Relaxed structures from a DFT study of Al on Cd's site at the perfect screw dislocation in CdTe (F-43m)

They can include metastable forms and reference structures, such as a clean host or a free molecule. Learned potentials proposed many of the starting structures, and made any amorphous part.

The defect in the dipole's cell (AlCd287Te288), relaxed in r2SCAN:
576
Lattice="24.4714 -22.6404 2.3182 23.7863 22.6404 -2.3204 0 0 18.5481" pbc="T T T"
Cd 33.033 11.841 -0.91
Cd 30.357 8.045 -0.784
Cd 16.934 11.74 -0.837
Te 16.93 14.577 -0.775
Te 27.677 7.109 -0.657
Cd 22.296 7.983 -0.654
Te 22.304 10.82 -0.661
Te 30.358 10.883 -0.723
Cd 24.973 11.787 -0.627
Te 24.965 14.621 -0.48
Cd 19.6 15.517 -0.535
Cd 27.637 15.585 -0.528
Te 19.537 18.343 -0.225
Te 27.577 18.416 -0.244
Cd 22.198 19.321 -0.165
Te 2.276 -0.475 0.224
Cd 30.573 -3.256 0.334
Cd 45.15 0.422 0.321
Cd 4.934 0.506 0.277
Te 42.483 -0.56 0.449
Cd 14.46 -3.304 0.485
Te 10.302 -0.44 0.504
Te 4.896 3.334 0.546
Te 36.027 -4.068 0.632
Cd 7.561 4.29 0.749
Cd 39.764 4.197 0.775
Te 7.563 7.127 0.805
Cd 36.028 -6.923 0.926
Cd 37.145 0.467 0.873
Te 37.057 3.272 1.011
Te 39.727 7.032 0.969
Cd 10.247 8.032 1.082
Cd 12.909 11.837 1.138
Cd 34.381 8.031 1.232
Te 12.942 3.251 1.291
Te 15.602 7.032 1.344
Cd 11.919 -6.965 1.4
Cd 12.923 0.414 1.402
Te 34.369 10.866 1.386
Cd 15.624 4.189 1.534
Cd 31.684 4.269 1.548
Te 31.705 7.097 1.531
Cd 18.28 7.964 1.55
Te 18.281 10.802 1.492
Te 9.248 -7.96 1.604
Cd 29.001 11.82 1.605
Te 11.936 -4.13 1.722
Te 20.987 3.256 1.737
Te 23.649 7.062 1.673
Cd 26.316 8.031 1.66
Te 26.326 10.865 1.687
Cd 20.954 11.748 1.656
Cd 38.593 -3.327 1.824
Te 29.02 3.357 1.767
Cd 23.65 4.229 1.797
Te 20.946 14.583 1.78
Te 28.994 14.655 1.773
Cd 23.614 15.551 1.849
Te 18.361 -0.559 1.863
Cd 6.454 -3.24 1.972
Te 34.349 -0.364 1.996
Cd 21.02 0.423 1.99
Cd 29.094 0.543 1.992
Te 26.453 -0.462 2.105
Te 23.551 18.379 2.134
Cd 26.215 19.353 2.099
Te 23.906 -4.254 2.503
Cd 18.53 -3.345 2.529
Cd 26.565 -3.28 2.535
Te 46.51 -0.511 2.614
Te 6.282 -0.449 2.579
Cd 0.918 0.464 2.563
Te 31.944 -4.2 2.694
Cd 24.001 -18.417 2.829
Cd 23.956 -7.085 2.788
Te 15.877 -4.296 2.811
Cd 41.084 0.36 2.811
Cd 8.93 0.531 2.828
Te 21.33 -19.386 2.894
Te 26.664 -11.775 2.95
Te 21.291 -8.053 2.858
Te 29.328 -7.976 2.865
Cd 34.571 -3.164 2.855
Te 23.992 -15.58 2.961
Cd 26.662 -14.615 2.972
Cd 21.296 -10.888 2.981
Cd 29.335 -10.817 3.034
Cd 32.005 -7.048 3.015
Cd 18.624 -14.674 3.085
Te 18.623 -11.838 3.145
Cd 15.922 -7.117 3.105
Te 38.421 -0.659 3.076
Te 41.083 3.209 3.064
Te 8.917 3.356 3.078
Te 34.71 -11.763 3.254
Te 37.375 -7.955 3.277
Cd 38.375 7.984 3.312
Cd 35.724 4.181 3.39
Te 11.588 7.063 3.424
Cd 13.256 -10.815 3.499
Te 35.693 7.02 3.527
Te 14.251 10.849 3.48
Cd 11.591 4.219 3.576
Cd 14.263 8.005 3.638
Te 13.254 -7.977 3.675
Cd 33.033 11.84 3.727
Te 14.313 -0.654 3.848
Cd 30.341 8.055 3.849
Cd 16.933 11.742 3.799
Cd 40.051 -7.12 3.852
Cd 7.884 -7.03 3.948
Te 16.957 3.213 3.88
Te 33.022 3.209 3.897
Te 19.624 7.02 3.882
Te 30.355 10.888 3.911
Te 16.929 14.58 3.859
Cd 19.624 4.181 4.036
Te 27.668 7.11 3.981
Cd 22.293 7.983 3.986
Te 22.302 10.821 3.977
Cd 24.972 11.787 4.012
Te 39.998 -4.292 4.145
Cd 16.957 0.364 4.133
Al 33.05 0.554 4.119
Te 25.003 3.301 4.13
Cd 27.656 4.283 4.083
Cd 19.6 15.519 4.101
Cd 27.635 15.585 4.109
Cd 10.465 -3.181 4.169
Te 24.964 14.621 4.158
Te 7.819 -4.192 4.253
Te 22.398 -0.508 4.337
Te 30.555 -0.361 4.339
Cd 42.661 -3.343 4.424
Cd 25.053 0.474 4.383
Te 19.539 18.345 4.408
Te 27.576 18.415 4.393
Cd 22.2 19.321 4.47
Cd 22.541 -3.319 4.799
Te 19.885 -4.296 4.862
Te 27.957 -4.176 4.881
Te 2.275 -0.475 4.861
Cd 4.933 0.505 4.914
Cd 30.627 -3.213 4.967
Cd 45.133 0.42 4.959
Te 25.352 -19.345 5.137
Te 25.321 -8 5.116
Cd 14.459 -3.305 5.122
Te 42.463 -0.56 5.092
Te 10.302 -0.441 5.142
Cd 19.972 -18.459 5.229
Cd 28.018 -18.374 5.186
Cd 19.936 -7.122 5.172
Cd 27.987 -7.021 5.162
Te 4.895 3.333 5.183
Te 28.015 -15.537 5.292
Cd 22.641 -14.653 5.284
Te 22.649 -11.813 5.296
Cd 25.319 -10.841 5.261
Te 36.064 -4.106 5.268
Te 19.968 -15.619 5.388
Cd 30.687 -14.58 5.43
Te 30.694 -11.738 5.365
Te 17.271 -8.071 5.415
Te 33.379 -7.951 5.36
Cd 39.769 4.202 5.409
Cd 7.56 4.287 5.386
Te 7.562 7.124 5.442
Cd 17.267 -10.906 5.473
Cd 37.028 0.427 5.482
Cd 33.375 -10.801 5.551
Cd 36.053 -6.963 5.561
Te 39.73 7.036 5.605
Te 37.082 3.256 5.668
Cd 10.246 8.026 5.719
Te 14.585 -11.814 5.788
Cd 12.914 11.817 5.775
Te 12.942 3.25 5.928
Cd 34.377 8.024 5.875
Cd 11.918 -6.966 6.036
Cd 12.923 0.412 6.039
Te 15.601 7.031 5.981
Te 34.367 10.861 6.019
Te 31.702 7.078 6.137
Te 18.28 10.801 6.127
Te 9.247 -7.962 6.24
Te 34.335 -0.401 6.225
Cd 15.623 4.188 6.172
Cd 31.675 4.25 6.248
Cd 18.279 7.963 6.187
Cd 28.999 11.821 6.244
Te 23.648 7.061 6.312
Cd 26.314 8.031 6.306
Te 26.325 10.865 6.325
Cd 20.953 11.749 6.294
Te 11.935 -4.132 6.359
Te 20.986 3.255 6.374
Te 29.008 3.335 6.404
Cd 23.649 4.228 6.442
Te 20.945 14.584 6.416
Te 28.993 14.656 6.41
Cd 38.619 -3.293 6.478
Te 18.361 -0.559 6.499
Cd 23.613 15.551 6.487
Cd 6.453 -3.24 6.609
Cd 21.021 0.423 6.628
Te 26.439 -0.47 6.708
Cd 29.086 0.523 6.683
Cd 26.215 19.353 6.736
Te 23.551 18.379 6.77
Te 23.901 -4.257 7.135
Cd 18.529 -3.345 7.164
Cd 26.558 -3.283 7.174
Te 46.507 -0.511 7.246
Te 6.282 -0.45 7.215
Cd 0.915 0.464 7.198
Cd 23.954 -7.087 7.422
Te 15.876 -4.298 7.446
Te 31.921 -4.185 7.354
Cd 41.038 0.364 7.448
Te 21.325 -19.387 7.53
Cd 23.996 -18.419 7.464
Te 21.289 -8.053 7.492
Te 29.327 -7.975 7.5
Cd 34.597 -3.381 7.513
Cd 8.929 0.53 7.465
Te 23.99 -15.582 7.596
Cd 26.66 -14.616 7.607
Te 26.664 -11.776 7.585
Cd 21.296 -10.888 7.615
Cd 32.003 -7.046 7.65
Cd 18.626 -14.672 7.718
Cd 29.335 -10.818 7.668
Cd 15.921 -7.118 7.74
Te 38.368 -0.64 7.706
Te 41.079 3.211 7.704
Te 8.916 3.355 7.715
Te 18.622 -11.837 7.78
Te 34.711 -11.77 7.89
Te 37.383 -7.977 7.921
Cd 35.736 4.233 8.021
Cd 38.399 8.01 7.952
Cd 13.254 -10.819 8.133
Te 11.587 7.06 8.062
Te 14.251 10.843 8.123
Cd 11.591 4.216 8.213
Te 35.721 7.066 8.169
Te 13.253 -7.981 8.31
Cd 14.264 8 8.277
Cd 16.933 11.738 8.436
Cd 33.032 11.838 8.361
Cd 40.051 -7.119 8.489
Te 14.314 -0.654 8.486
Te 16.956 3.213 8.519
Te 33.07 3.332 8.523
Te 19.624 7.02 8.52
Cd 30.355 8.039 8.471
Te 30.357 10.878 8.541
Te 16.932 14.576 8.493
Cd 7.884 -7.03 8.585
Te 27.677 7.1 8.615
Cd 22.293 7.983 8.627
Te 22.301 10.82 8.615
Cd 33.056 0.506 8.687
Cd 19.625 4.18 8.675
Cd 27.664 4.271 8.733
Cd 24.971 11.787 8.65
Cd 19.601 15.52 8.738
Cd 27.634 15.586 8.747
Te 40.01 -4.291 8.786
Cd 10.464 -3.181 8.806
Cd 16.958 0.364 8.771
Te 25.008 3.294 8.768
Te 24.963 14.622 8.795
Te 7.819 -4.192 8.89
Te 22.405 -0.507 8.97
Te 30.416 -0.46 9
Cd 25.068 0.465 9.013
Te 19.542 18.346 9.048
Te 27.575 18.416 9.03
Cd 42.671 -3.342 9.062
Cd 22.203 19.322 9.108
Cd 22.542 -3.317 9.435
Te 19.886 -4.293 9.496
Te 27.907 -4.227 9.52
Te 2.273 -0.475 9.495
Cd 45.129 0.421 9.589
Cd 4.932 0.505 9.55
Cd 30.559 -3.248 9.653
Te 42.459 -0.556 9.71
Te 25.349 -19.346 9.772
Cd 28.016 -18.376 9.822
Te 25.3 -8.022 9.753
Cd 19.94 -7.118 9.808
Cd 27.968 -7.062 9.806
Cd 14.459 -3.306 9.758
Te 10.302 -0.441 9.779
Te 4.893 3.332 9.819
Cd 19.968 -18.463 9.868
Te 28.011 -15.54 9.928
Cd 22.636 -14.662 9.921
Te 22.64 -11.823 9.932
Cd 25.31 -10.859 9.899
Te 36.081 -4.164 9.918
Te 19.963 -15.624 10.023
Te 30.688 -11.744 10
Te 33.369 -7.965 9.994
Cd 7.559 4.286 10.022
Cd 30.683 -14.584 10.066
Cd 17.277 -10.895 10.11
Te 17.274 -8.062 10.051
Cd 39.762 4.196 10.052
Te 7.56 7.122 10.078
Cd 33.369 -10.812 10.185
Cd 36.049 -7.012 10.212
Cd 37.038 0.418 10.192
Te 39.734 7.033 10.244
Te 37.078 3.252 10.301
Te 14.595 -11.793 10.426
Cd 10.244 8.023 10.356
Cd 12.912 11.809 10.419
Cd 34.378 8.037 10.513
Te 12.942 3.25 10.567
Te 15.6 7.032 10.623
Cd 11.918 -6.967 10.671
Cd 12.924 0.412 10.677
Te 34.37 10.874 10.658
Cd 15.624 4.189 10.81
Te 31.7 7.11 10.784
Cd 18.279 7.961 10.826
Te 18.28 10.8 10.766
Te 9.247 -7.962 10.875
Cd 31.698 4.279 10.851
Te 23.654 7.058 10.947
Cd 26.322 8.027 10.937
Cd 20.953 11.749 10.932
Cd 29.003 11.816 10.873
Te 11.935 -4.132 10.994
Te 34.414 -0.461 11.03
Te 20.989 3.255 11.011
Te 29.032 3.331 11.041
Te 26.328 10.862 10.96
Te 28.995 14.653 11.044
Cd 38.63 -3.295 11.118
Te 18.364 -0.558 11.135
Cd 23.654 4.223 11.079
Te 20.944 14.584 11.054
Cd 23.612 15.552 11.125
Cd 6.453 -3.24 11.246
Cd 21.026 0.422 11.261
Cd 29.065 0.509 11.31
Te 26.413 -0.475 11.361
Te 23.551 18.38 11.409
Cd 26.216 19.353 11.375
Te 23.888 -4.263 11.774
Cd 18.531 -3.343 11.8
Cd 26.545 -3.287 11.813
Cd 0.916 0.464 11.834
Te 46.507 -0.509 11.877
Te 6.281 -0.449 11.852
Te 31.945 -4.201 11.983
Cd 23.997 -18.42 12.102
Te 21.285 -8.057 12.13
Te 29.329 -7.985 12.14
Cd 23.949 -7.092 12.06
Te 15.877 -4.294 12.083
Cd 34.585 -3.187 12.076
Cd 41.085 0.368 12.088
Cd 8.929 0.531 12.101
Te 21.326 -19.387 12.167
Te 23.989 -15.584 12.233
Cd 26.66 -14.62 12.245
Te 26.662 -11.781 12.223
Cd 21.295 -10.891 12.253
Cd 29.334 -10.825 12.307
Cd 32.005 -7.046 12.288
Te 41.089 3.214 12.342
Cd 18.627 -14.674 12.357
Te 18.622 -11.838 12.418
Cd 15.923 -7.114 12.378
Te 38.433 -0.651 12.374
Te 8.916 3.356 12.352
Te 34.708 -11.773 12.527
Te 37.385 -7.988 12.572
Cd 35.727 4.231 12.646
Cd 38.398 8.011 12.585
Te 11.586 7.062 12.7
Cd 13.257 -10.811 12.773
Te 35.721 7.067 12.803
Te 14.248 10.847 12.771
Te 13.254 -7.973 12.948
Cd 11.59 4.217 12.85
Cd 14.261 8.004 12.918
Cd 33.034 11.846 12.999
Cd 40.057 -7.129 13.125
Te 14.317 -0.651 13.124
Cd 30.35 8.057 13.115
Cd 16.934 11.735 13.075
Te 16.93 14.571 13.136
Cd 7.884 -7.03 13.22
Te 16.958 3.213 13.156
Te 33.061 3.341 13.152
Te 19.627 7.019 13.157
Te 30.357 10.892 13.182
Cd 19.627 4.179 13.312
Te 27.678 7.101 13.252
Cd 22.298 7.981 13.26
Te 22.304 10.819 13.25
Cd 24.974 11.787 13.284
Te 40.015 -4.306 13.426
Cd 10.465 -3.18 13.442
Cd 16.963 0.364 13.409
Cd 33.073 0.517 13.384
Te 25.015 3.296 13.406
Cd 27.677 4.269 13.356
Te 24.965 14.621 13.431
Cd 19.599 15.517 13.377
Cd 27.638 15.582 13.383
Te 7.819 -4.191 13.527
Te 22.395 -0.509 13.614
Te 30.425 -0.457 13.635
Cd 42.67 -3.346 13.703
Cd 25.054 0.467 13.662
Te 19.541 18.342 13.69
Te 27.577 18.414 13.667
Cd 22.202 19.321 13.748
Te 19.881 -4.295 14.135
Cd 22.537 -3.319 14.075
Te 2.274 -0.474 14.132
Te 27.911 -4.227 14.151
Cd 45.149 0.423 14.23
Cd 4.933 0.506 14.188
Cd 30.569 -3.248 14.259
Te 25.35 -19.346 14.41
Te 25.3 -8.022 14.389
Cd 19.939 -7.119 14.446
Cd 27.967 -7.059 14.439
Cd 14.462 -3.303 14.396
Te 42.484 -0.56 14.357
Te 10.302 -0.44 14.415
Cd 19.975 -18.459 14.506
Cd 28.017 -18.377 14.46
Cd 25.311 -10.859 14.536
Te 36.059 -4.13 14.515
Te 4.895 3.334 14.457
Te 28.012 -15.541 14.566
Cd 22.64 -14.66 14.558
Te 22.642 -11.822 14.569
Te 30.69 -11.745 14.639
Te 33.373 -7.964 14.63
Te 19.968 -15.62 14.662
Cd 30.684 -14.585 14.704
Cd 17.278 -10.895 14.747
Te 17.273 -8.062 14.689
Cd 39.765 4.197 14.685
Cd 7.56 4.289 14.66
Te 7.562 7.125 14.717
Cd 33.371 -10.81 14.822
Cd 36.041 -6.972 14.838
Cd 37.05 0.418 14.82
Te 37.079 3.253 14.926
Te 39.735 7.034 14.879
Cd 10.246 8.029 14.994
Te 14.596 -11.792 15.063
Cd 34.377 8.042 15.141
Cd 12.906 11.838 15.057
Te 12.942 3.251 15.203
Cd 11.92 -6.962 15.31
Cd 12.923 0.414 15.313
Te 15.602 7.032 15.259
Te 34.371 10.878 15.294
Cd 15.623 4.189 15.447
Te 31.699 7.119 15.425
Te 18.282 10.8 15.405
Te 9.248 -7.955 15.513
Cd 31.693 4.288 15.47
Cd 18.281 7.962 15.461
Cd 29.005 11.817 15.519
Te 11.937 -4.128 15.632
Te 20.991 3.256 15.649
Te 23.655 7.059 15.585
Cd 26.322 8.03 15.571
Te 26.329 10.864 15.597
Cd 20.955 11.748 15.567
Cd 38.589 -3.328 15.741
Te 29.032 3.332 15.678
Cd 23.657 4.224 15.713
Te 20.947 14.583 15.691
Te 28.996 14.654 15.685
Te 18.366 -0.557 15.777
Te 34.429 -0.43 15.752
Cd 23.614 15.551 15.761
Cd 6.454 -3.24 15.883
Cd 21.028 0.423 15.908
Cd 29.072 0.507 15.929
Te 26.419 -0.472 16.003
Te 23.551 18.379 16.047
Cd 26.216 19.353 16.011
Te 23.891 -4.261 16.411
Cd 18.532 -3.343 16.441
Cd 26.549 -3.286 16.442
Te 46.516 -0.51 16.521
Te 6.281 -0.449 16.489
Cd 0.923 0.466 16.473
Te 31.944 -4.2 16.607
Cd 24 -18.418 16.74
Cd 23.95 -7.09 16.697
Te 15.879 -4.293 16.722
Cd 34.582 -3.177 16.693
Cd 41.098 0.37 16.722
Cd 8.929 0.531 16.738
Te 21.33 -19.385 16.806
Te 21.286 -8.056 16.767
Te 29.328 -7.983 16.774
Te 23.991 -15.582 16.872
Cd 26.661 -14.618 16.883
Te 26.664 -11.779 16.861
Cd 21.296 -10.89 16.89
Cd 29.336 -10.823 16.944
Cd 32.004 -7.042 16.92
Cd 18.629 -14.673 16.994
Cd 15.925 -7.114 17.016
Te 38.445 -0.654 17.002
Te 41.086 3.215 16.979
Te 8.917 3.357 16.989
Te 18.623 -11.837 17.055
Te 34.709 -11.766 17.165
Te 37.37 -7.955 17.21
Cd 38.402 8.013 17.219
Cd 35.728 4.244 17.256
Te 11.587 7.064 17.337
Cd 13.258 -10.809 17.409
Te 35.721 7.075 17.435
Te 14.249 10.852 17.398
Cd 11.591 4.22 17.487
Te 13.256 -7.971 17.586
Cd 14.262 8.008 17.551
Cd 40.051 -7.128 17.763
Te 14.313 -0.653 17.76
Te 16.957 3.213 17.792
Te 33.061 3.36 17.787
Te 19.626 7.02 17.794
Cd 7.885 -7.029 17.86
Cd 19.625 4.18 17.947
Cd 16.958 0.364 18.045
Te 25.015 3.296 18.044
Cd 27.669 4.28 17.979
Te 40 -4.302 18.053
Cd 10.466 -3.18 18.08
Cd 33.064 0.548 18.071
Te 7.82 -4.191 18.164
Cd 42.66 -3.346 18.338
Te 22.41 -0.505 18.256
Te 30.431 -0.46 18.267
Cd 25.074 0.467 18.309
Cd 22.545 -3.316 18.714
Te 19.889 -4.292 18.775
Te 27.913 -4.224 18.786
Te 25.353 -19.344 19.048
Te 25.302 -8.019 19.027
Cd 19.975 -18.458 19.143
Cd 28.02 -18.373 19.097
Cd 19.943 -7.117 19.084
Cd 27.969 -7.058 19.072
Te 28.015 -15.536 19.205
Cd 22.639 -14.658 19.196
Te 22.641 -11.82 19.207
Cd 25.311 -10.856 19.172
Te 19.966 -15.62 19.301
Cd 30.687 -14.578 19.341
Te 30.693 -11.737 19.278
Te 17.276 -8.061 19.327
Te 33.373 -7.951 19.267
Cd 17.28 -10.894 19.384
Cd 33.374 -10.799 19.46
Te 14.597 -11.791 19.7
